Simulation summary

1. gaseous Mo(MeCp)⁺, triplet, cation of: (methylcyclopentadienyl)molybdenum: PBE0-D3(BJ)//ωB97X-D3(BJ) (remark: the singlet is spin-contaminated, so the true gap is probably about twice this) singlet–triplet electronic energy gap (E_S − E_T) 0.31 eV